Q: What does HSE06 on r2SCAN geometries give for an In atom (bonded to 6 O; 3.25 Å from the defect) at an O vacancy (charge 0; the missing O was bonded to 1 In and 2 Zn; nearest metals Zn at 1.4 Å, In at 1.7 Å, Zn at 1.8 Å, In at 3.2 Å and Zn at 3.5 Å) in melt-quenched amorphous InGaZnO4 (quench rate 270 K/ps) (remark: such values missed their lab check, which had only other elements; a learned potential made the glass; the structure isn't a minimum in HSE06)?
A: The nuclear quadrupole interaction constant C_Q(¹¹⁵In) is 156 MHz.